First-principles data

Formula  Space group  Functional  Remark  Highest phonon wavenumber at q = 0 (without LO–TO splitting) [cm^-1]
Hg6S5Se  P3m1  PBEsol  without LO-TO splitting  279